Computed values

A freestanding (0001) thin film (t = 1.43 nm) of MoP [P-6m2, No. 187] (9 atomic layers, Mo-terminated on both sides, T = 300 K, transport along [11-20]) was studied in RPBE on rescaled r²SCAN geometries (remark: not checked against measurements), where its conductance per unit width in the ballistic limit equals 11.1 G₀/nm, its ballistic conductance normalised to cross-sectional area equals 0.598 ×10¹⁵ S/m², its ballistic conductance per unit area normalised by its bulk value equals 0.990 and its conductivity relative to bulk at the same constant relaxation time equals 0.592.

A freestanding (110) thin film (t = 3.11 nm) of CuAl2 [I4/mcm, No. 140] ([1-1-1] transport at 300 K, 29-atomic-layer slab with two Al-terminated surfaces, each cleaved 1.35 Å above the underlying Al layer) was studied in PBEsol on rescaled r²SCAN geometries (remark: not checked against measurements), where its width-normalized ballistic conductance at ΔEF = -0.2 eV equals 31.4 G₀/nm, its width-normalized ballistic conductance at ΔEF = -0.1 eV equals 33.0 G₀/nm, its width-normalized ballistic conductance at ΔEF = +0.1 eV equals 31.9 G₀/nm and its width-normalized ballistic conductance at ΔEF = +0.2 eV equals 29.9 G₀/nm.

A free-standing 1.07 nm thick (0001) film of Ru [P63/mmc] (5 atomic layers, with 7.9 F atoms/nm² adsorbed in an ordered layer on the top face, 300 K, current along [1-100]) was studied in RPBE on rescaled r²SCAN geometries (remark: not checked against measurements), where its width-normalized ballistic conductance at ΔEF = -0.2 eV equals 17.6 G₀/nm, its width-normalized ballistic conductance at ΔEF = -0.1 eV equals 19.9 G₀/nm, its width-normalized ballistic conductance at ΔEF = +0.1 eV equals 21.2 G₀/nm and its width-normalized ballistic conductance at ΔEF = +0.2 eV equals 21.1 G₀/nm.

Within r2SCAN, a free-standing 0.68 nm thick (110) film of Ir [Fm-3m] (5 atomic layers, with 9.5 N atoms/nm² adsorbed in an ordered layer on the top face, 300 K, current along [001]) (remark: not checked against measurements; the adsorbed layer is unstable against desorbing as molecules) is found to have a width-normalized ballistic conductance at ΔEF = -0.2 eV of 7.61 G₀/nm, a width-normalized ballistic conductance at ΔEF = -0.1 eV of 8.91 G₀/nm, a width-normalized ballistic conductance at ΔEF = +0.1 eV of 7.92 G₀/nm and a width-normalized ballistic conductance at ΔEF = +0.2 eV of 7.30 G₀/nm.

Within r²SCAN on rescaled PBEsol geometries, a freestanding (111) thin film (t = 1.36 nm) of Pt [Fm-3m, No. 225] (6 atomic layers thick, [10-1] transport direction, T = 300 K) (remark: not checked against measurements) is found to have a width-normalized ballistic conductance at ΔEF = -0.2 eV of 33.8 G₀/nm, a width-normalized ballistic conductance at ΔEF = -0.1 eV of 33.3 G₀/nm, a width-normalized ballistic conductance at ΔEF = +0.1 eV of 27.2 G₀/nm and a width-normalized ballistic conductance at ΔEF = +0.2 eV of 23.9 G₀/nm.

A freestanding (001) thin film (t = 1.07 nm) of TiSi2 [Fddd, No. 70] (5-atomic-layer slab, current in the [1-10] direction at 300 K, axes chosen so that a < b < c) was studied in PBEsol on rescaled r²SCAN geometries (remark: not checked against measurements; functionals differ widely on its moments), where its conductance per unit width in the ballistic limit equals 4.84 G₀/nm, its ballistic conductance normalised to cross-sectional area equals 0.353 ×10¹⁵ S/m², its ballistic conductance per unit area normalised by its bulk value equals 0.566 and its conductivity relative to bulk at the same constant relaxation time equals 0.311.

Within RPBE on rescaled r²SCAN geometries, a freestanding (0001) thin film (t = 4.12 nm) of WC [P-6m2, No. 187] (29 atomic layers, W-terminated on both sides, T = 300 K, transport along [1-100]) (remark: not checked against measurements) is found to have a width-normalized ballistic conductance at ΔEF = -0.2 eV of 21.0 G₀/nm, a width-normalized ballistic conductance at ΔEF = -0.1 eV of 18.6 G₀/nm, a width-normalized ballistic conductance at ΔEF = +0.1 eV of 14.2 G₀/nm and a width-normalized ballistic conductance at ΔEF = +0.2 eV of 12.4 G₀/nm.

A free-standing 0.18 nm thick (100) film of Cu [Fm-3m] (1 atomic layer, 300 K, current along [001]) was studied in PBEsol on rescaled r²SCAN geometries (remark: not checked against measurements), where its conductance per unit width in the ballistic limit equals 3.19 G₀/nm, its ballistic conductance normalised to cross-sectional area equals 1.39 ×10¹⁵ S/m², its ballistic conductance per unit area normalised by its bulk value equals 1.24 and its conductivity relative to bulk at the same constant relaxation time equals 1.32.

A freestanding (100) thin film (t = 1.1 nm) of Mo [Im-3m, No. 229] (7 atomic layers thick, [001] transport direction, T = 300 K) was studied in PBEsol + non-self-consistent spin-orbit coupling on rescaled r²SCAN geometries (remark: not checked against measurements; functionals differ widely on its moments), where its conductance per unit width in the ballistic limit equals 13.7 G₀/nm, its ballistic conductance normalised to cross-sectional area equals 0.966 ×10¹⁵ S/m², its ballistic conductance per unit area normalised by its bulk value equals 0.746 and its conductivity relative to bulk at the same constant relaxation time equals 0.394.

A freestanding (111) thin film (t = 1.1 nm) of Rh [Fm-3m, No. 225] (5 atomic layers thick, [1-21] transport direction, T = 300 K) was studied in PBEsol on rescaled r²SCAN geometries (remark: not checked against measurements; functionals differ widely on its moments), where its conductance per unit width in the ballistic limit equals 26.2 G₀/nm, its ballistic conductance normalised to cross-sectional area equals 1.86 ×10¹⁵ S/m², its ballistic conductance per unit area normalised by its bulk value equals 0.801 and its conductivity relative to bulk at the same constant relaxation time equals 0.669.

A free-standing 0.45 nm thick (100) film of IrAl [Pm-3m] (3 atomic layers, both faces Al-terminated, 300 K, current along [010]) was studied in PBEsol + non-self-consistent spin-orbit coupling on rescaled r²SCAN geometries (remark: not checked against measurements), where its width-normalized ballistic conductance at ΔEF = -0.2 eV equals 4.66 G₀/nm, its width-normalized ballistic conductance at ΔEF = -0.1 eV equals 5.28 G₀/nm, its width-normalized ballistic conductance at ΔEF = +0.1 eV equals 6.10 G₀/nm and its width-normalized ballistic conductance at ΔEF = +0.2 eV equals 5.88 G₀/nm.

Within RPBE on rescaled r²SCAN geometries, a freestanding (111) thin film (t = 0.47 nm) of Al3Sc [Pm-3m, No. 221] (2 atomic layers thick, [1-21] transport direction, T = 300 K) (remark: not checked against measurements) is found to have a width-normalized ballistic conductance at ΔEF = -0.2 eV of 5.76 G₀/nm, a width-normalized ballistic conductance at ΔEF = -0.1 eV of 5.71 G₀/nm, a width-normalized ballistic conductance at ΔEF = +0.1 eV of 4.88 G₀/nm and a width-normalized ballistic conductance at ΔEF = +0.2 eV of 4.62 G₀/nm.

Within RPBE on rescaled PBEsol geometries, a freestanding (11-20) thin film (t = 0.74 nm) of Co [P63/mmc, No. 194] (6 atomic layers thick, [1-100] transport direction, T = 300 K) (remark: not checked against measurements) is found to have a width-normalized ballistic conductance at ΔEF = -0.2 eV of 7.84 G₀/nm, a width-normalized ballistic conductance at ΔEF = -0.1 eV of 7.39 G₀/nm, a width-normalized ballistic conductance at ΔEF = +0.1 eV of 8.01 G₀/nm and a width-normalized ballistic conductance at ΔEF = +0.2 eV of 8.77 G₀/nm.

A freestanding (111) thin film (t = 1.15 nm) of Al [Fm-3m, No. 225] (5 atomic layers thick, [1-21] transport direction, T = 300 K) was studied in PBEsol on rescaled r²SCAN geometries (remark: not checked against measurements), where its width-normalized ballistic conductance at ΔEF = -0.2 eV equals 21.0 G₀/nm, its width-normalized ballistic conductance at ΔEF = -0.1 eV equals 21.1 G₀/nm, its width-normalized ballistic conductance at ΔEF = +0.1 eV equals 21.1 G₀/nm and its width-normalized ballistic conductance at ΔEF = +0.2 eV equals 21.5 G₀/nm.

Within r2SCAN, a free-standing 0.42 nm thick (111) film of RuSi [Pm-3m] (5 atomic layers, both faces Si-terminated, 300 K, current along [1-21]) (remark: not checked against measurements) is found to have a conductance per unit width in the ballistic limit of 4.87 G₀/nm, a ballistic conductance normalised to cross-sectional area of 0.897 ×10¹⁵ S/m², a ballistic conductance per unit area normalised by its bulk value of 2.07 and a conductivity relative to bulk at the same constant relaxation time of 1.26.

A free-standing 0.68 nm thick (110) film of MoSi2 [I4/mmm] (3 atomic layers, with 5.6 Cl atoms/nm² adsorbed in an ordered layer on the top face, 300 K, current along [1-10]) was studied in r2SCAN (remark: not checked against measurements), where its conductance per unit width in the ballistic limit equals 5.54 G₀/nm, its ballistic conductance normalised to cross-sectional area equals 0.632 ×10¹⁵ S/m², its ballistic conductance per unit area normalised by its bulk value equals 5.62, its conductivity relative to bulk at the same constant relaxation time equals 3.05 and its G_bal/G_bal,clean along the same crystal direction equals 0.968.

Within r²SCAN on rescaled PBEsol geometries, a freestanding (100) thin film (t = 2.96 nm) of CoAl [Pm-3m, No. 221] (21 atomic layers, Al-terminated on both sides, T = 300 K, transport along [011]) (remark: not checked against measurements; a lower magnetic state may have been missed) is found to have a width-normalized ballistic conductance at ΔEF = -0.2 eV of 16.3 G₀/nm, a width-normalized ballistic conductance at ΔEF = -0.1 eV of 16.3 G₀/nm, a width-normalized ballistic conductance at ΔEF = +0.1 eV of 18.4 G₀/nm and a width-normalized ballistic conductance at ΔEF = +0.2 eV of 24.2 G₀/nm.

A freestanding (100) thin film (t = 0.64 nm) of TiN [Fm-3m, No. 225] (3-atomic-layer slab, ordered O adsorption on the top side at a coverage of 5.6 × 10¹⁴ atoms/cm², conduction along [011] at 300 K) was studied in RPBE on rescaled r²SCAN geometries (remark: not checked against measurements; partly reconstructed from the ideal cut), where its conductance per unit width in the ballistic limit equals 6.30 G₀/nm, its ballistic conductance normalised to cross-sectional area equals 0.762 ×10¹⁵ S/m², its ballistic conductance per unit area normalised by its bulk value equals 0.620, its conductivity relative to bulk at the same constant relaxation time equals 0.501 and its G_bal/G_bal,clean along the same crystal direction equals 0.655.

Within RPBE on rescaled r²SCAN geometries, a freestanding (110) thin film (t = 1.9 nm) of RuAl [Pm-3m, No. 221] (9-atomic-layer slab, ordered F adsorption on the top side at a coverage of 7.9 × 10¹⁴ atoms/cm², conduction along [001] at 300 K) (remark: not checked against measurements) is found to have a conductance per unit width in the ballistic limit of 28.0 G₀/nm, a ballistic conductance normalised to cross-sectional area of 1.13 ×10¹⁵ S/m², a ballistic conductance per unit area normalised by its bulk value of 0.909 and a conductivity relative to bulk at the same constant relaxation time of 0.703.

Within PBEsol on rescaled r²SCAN geometries, a freestanding (111) thin film (t = 3.07 nm) of CoSi2 [Fm-3m, No. 225] (30 atomic planes, both sides ending in Si 0.77 Å above the adjacent Co plane as cut, ordered H overlayer adsorbed on the upper side at 8.2 atoms nm⁻², current in the [1-21] direction at 300 K) (remark: not checked against measurements) is found to have a conductance per unit width in the ballistic limit of 27.9 G₀/nm, a ballistic conductance normalised to cross-sectional area of 0.704 ×10¹⁵ S/m², a ballistic conductance per unit area normalised by its bulk value of 0.860, a conductivity relative to bulk at the same constant relaxation time of 0.706 and a G_bal/G_bal,clean along the same crystal direction of 0.924.

A freestanding (100) thin film (t = 0.84 nm) of PtSi [Pnma, No. 62] ([010] transport at 300 K, 12 atomic layers, two Si-terminated surfaces with an as-cut outer Si–Pt interlayer distance of 0.96 Å) was studied in PBEsol + non-self-consistent spin-orbit coupling on rescaled r²SCAN geometries (remark: not checked against measurements), where its width-normalized ballistic conductance at ΔEF = -0.2 eV equals 6.36 G₀/nm, its width-normalized ballistic conductance at ΔEF = -0.1 eV equals 5.89 G₀/nm, its width-normalized ballistic conductance at ΔEF = +0.1 eV equals 5.36 G₀/nm and its width-normalized ballistic conductance at ΔEF = +0.2 eV equals 4.81 G₀/nm.

A freestanding (010) thin film (t = 0.67 nm) of NiSi [Pnma, No. 62] (4-atomic-layer slab, ordered N adsorption on the top side at a coverage of 3.5 × 10¹⁴ atoms/cm², conduction along [001] at 300 K) was studied in PBEsol on rescaled r²SCAN geometries (remark: not checked against measurements), where its conductance per unit width in the ballistic limit equals 2.79 G₀/nm, its ballistic conductance normalised to cross-sectional area equals 0.325 ×10¹⁵ S/m², its ballistic conductance per unit area normalised by its bulk value equals 0.636, its conductivity relative to bulk at the same constant relaxation time equals 0.327 and its G_bal/G_bal,clean along the same crystal direction equals 0.668.

Within r2SCAN, a freestanding (112) thin film (t = 1.8 nm) of TaAs [I41md, No. 109] (asymmetric slab of 16 atomic layers, Ta-terminated top surface, T = 300 K, transport along [1-10]) (remark: not checked against measurements; magnetic here, unlike the bulk, perhaps spuriously; functionals differ widely on its moments; very sensitive to the Fermi level) is found to have a width-normalized ballistic conductance at ΔEF = -0.2 eV of 2.87 G₀/nm, a width-normalized ballistic conductance at ΔEF = -0.1 eV of 1.68 G₀/nm, a width-normalized ballistic conductance at ΔEF = +0.1 eV of 3.19 G₀/nm and a width-normalized ballistic conductance at ΔEF = +0.2 eV of 3.59 G₀/nm.

A freestanding (111) thin film (t = 0.31 nm) of NiSi2 [Fm-3m, No. 225] ([10-1] transport at 300 K, 3 atomic layers, two Si-terminated surfaces with an as-cut outer Si–Ni interlayer distance of 0.78 Å) was studied in PBEsol on rescaled r²SCAN geometries (remark: not checked against measurements), where its conductance per unit width in the ballistic limit equals 4.25 G₀/nm, its ballistic conductance normalised to cross-sectional area equals 1.06 ×10¹⁵ S/m², its ballistic conductance per unit area normalised by its bulk value equals 1.81 and its conductivity relative to bulk at the same constant relaxation time equals 1.72.

A freestanding (110) thin film (t = 0.67 nm) of W [Im-3m, No. 229] (3-atomic-layer slab, ordered F adsorption on the top side at a coverage of 7 × 10¹⁴ atoms/cm², conduction along [1-1-1] at 300 K) was studied in PBEsol on rescaled r²SCAN geometries (remark: not checked against measurements), where its width-normalized ballistic conductance at ΔEF = -0.2 eV equals 10.4 G₀/nm, its width-normalized ballistic conductance at ΔEF = -0.1 eV equals 9.12 G₀/nm, its width-normalized ballistic conductance at ΔEF = +0.1 eV equals 8.39 G₀/nm and its width-normalized ballistic conductance at ΔEF = +0.2 eV equals 9.32 G₀/nm.

Within r2SCAN, a free-standing 1.82 nm thick (110) film of NiAl [Pm-3m] (9 atomic layers, with 8.6 O atoms/nm² adsorbed in an ordered layer on the top face, 300 K, current along [1-10]) (remark: not checked against measurements) is found to have a width-normalized ballistic conductance at ΔEF = -0.2 eV of 12.5 G₀/nm, a width-normalized ballistic conductance at ΔEF = -0.1 eV of 13.1 G₀/nm, a width-normalized ballistic conductance at ΔEF = +0.1 eV of 13.5 G₀/nm and a width-normalized ballistic conductance at ΔEF = +0.2 eV of 13.3 G₀/nm.

A freestanding (0001) thin film (t = 0.65 nm) of Os [P63/mmc, No. 194] (3 atomic layers thick, [11-20] transport direction, T = 300 K) was studied in r2SCAN (remark: not checked against measurements), where its width-normalized ballistic conductance at ΔEF = -0.2 eV equals 10.2 G₀/nm, its width-normalized ballistic conductance at ΔEF = -0.1 eV equals 11.8 G₀/nm, its width-normalized ballistic conductance at ΔEF = +0.1 eV equals 12.6 G₀/nm and its width-normalized ballistic conductance at ΔEF = +0.2 eV equals 12.7 G₀/nm.

Within RPBE on rescaled r²SCAN geometries, a freestanding (111) thin film (t = 1.91 nm) of Au [Fm-3m, No. 225] (8 atomic layers thick, [10-1] transport direction, T = 300 K) (remark: not checked against measurements) is found to have a conductance per unit width in the ballistic limit of 21.7 G₀/nm, a ballistic conductance normalised to cross-sectional area of 0.865 ×10¹⁵ S/m², a ballistic conductance per unit area normalised by its bulk value of 0.992 and a conductivity relative to bulk at the same constant relaxation time of 0.964.

Within r2SCAN, a freestanding (100) thin film (t = 0.45 nm) of RhAl [Pm-3m, No. 221] (3 atomic layers, Al-terminated on both sides, T = 300 K, transport along [010]) (remark: not checked against measurements; the relaxation wasn't fully converged; magnetic here, unlike the bulk, perhaps spuriously; functionals differ widely on its moments) is found to have a conductance per unit width in the ballistic limit of 5.56 G₀/nm, a ballistic conductance normalised to cross-sectional area of 0.964 ×10¹⁵ S/m², a ballistic conductance per unit area normalised by its bulk value of 2.06, a conductivity relative to bulk at the same constant relaxation time of 1.91 and a G↑/(G↑ + G↓) in the ballistic limit (↑ = majority spin) of 71 %.

A freestanding (112) thin film (t = 1.09 nm) of NbP [I41md, No. 109] (asymmetric slab of 10 atomic layers, Nb-terminated top surface, T = 300 K, transport along [1-10]) was studied in PBEsol on rescaled r²SCAN geometries (remark: not checked against measurements; functionals differ widely on its moments), where its conductance per unit width in the ballistic limit equals 3.69 G₀/nm, its ballistic conductance normalised to cross-sectional area equals 0.264 ×10¹⁵ S/m², its ballistic conductance per unit area normalised by its bulk value equals 3.66 and its conductivity relative to bulk at the same constant relaxation time equals 1.78.

A freestanding (110) thin film (t = 0.45 nm) of WSi2 [I4/mmm, No. 139] (2 atomic layers thick, [1-1-1] transport direction, T = 300 K) was studied in r2SCAN (remark: not checked against measurements), where its width-normalized ballistic conductance at ΔEF = -0.2 eV equals 4.73 G₀/nm, its width-normalized ballistic conductance at ΔEF = -0.1 eV equals 4.75 G₀/nm, its width-normalized ballistic conductance at ΔEF = +0.1 eV equals 4.99 G₀/nm and its width-normalized ballistic conductance at ΔEF = +0.2 eV equals 4.74 G₀/nm.

Within RPBE on rescaled r²SCAN geometries, a free-standing 1.37 nm thick (100) film of ZrN [Fm-3m] (6 atomic layers, 300 K, current along [011]) (remark: not checked against measurements) is found to have a conductance per unit width in the ballistic limit of 16.2 G₀/nm, a ballistic conductance normalised to cross-sectional area of 0.907 ×10¹⁵ S/m², a ballistic conductance per unit area normalised by its bulk value of 0.815 and a conductivity relative to bulk at the same constant relaxation time of 0.760.